DFT results

compound & symmetry & case & functional & remark & result & experiment \\
\hline
orthorhombic tridymite (SiO2) & C2221 & - & HSE06@PBE & - & theoretical band gap 7.34 eV & SiO2 (amorphous): band gap = 8.9 eV (approximate) \\
Pb4FeRuTa2O12 & I4/mmm & - & BLYP & - & theoretical band gap 0.00 eV & - \\
Mo2SeSTe2 & - & two-dimensional (2D) nanosheet & HSE06 & doubtful & electron affinity 3.35 eV & - \\
zinc-blende GaSb & F-43m & - & PBE & doubtful & density 5.300 g/cm³ & density = 5610 kg/m³ (zincblende, 298 K) \\
HfZrTi2O8 & Amm2, no. 38 & - & PBEsol & - & mean electronic relative permittivity 6.849; long-wavelength refractive index (mean over directions) 2.617 & - \\
alpha-Ti & P63/mmc & (10-10) surface, 12.7 Å film & PET-OMat-S (machine-learned potential) & - & surface energy 1.81 J/m² & Ti (P63/mmc): mean surface energy = 1.7 J/m² \\
Al3SbP2 & Cc & neutral Sb vacancy, 36-atom cell & r2SCAN & - & mean outward shift of the defect site's first shell of neighbours -0.227 Å; largest shift of a host atom 0.756 Å & - \\
wurtzite GaP(11-20) surface & - & thickness t = 11.6 Å & PBE & - & surface energy 0.65 J/m² & GaP (F-43m): surface energy = 0.94 J/m² ((110) face, fracture energy, fracture experiments) \\
Cu3TaSe2S2 & Cmm2, no. 35 & - & rSCAN & doubtful: it includes the strain energy of another functional's geometry & formation energy -0.67 eV per atom & - \\
double perovskite Sr2CuWO6 & - & - & PBEsol & doubtful & density of states within about 0.4 eV of the Fermi level 0.173 states/eV per atom; spin polarisation near the Fermi level -18.73 % & - \\
Li2AgSn(110) surface & Fm-3m, no. 225 & thickness t = 4.5 Å & revPBE & doubtful & density of states within about 0.2 eV of the Fermi level 0.414 states/eV per atom & - \\
CoFe & P-6m2 & (11-20) surface, 7.4 Å film & PBEsol & doubtful: it includes the strain energy of another functional's geometry & surface energy 4.46 J/m² & - \\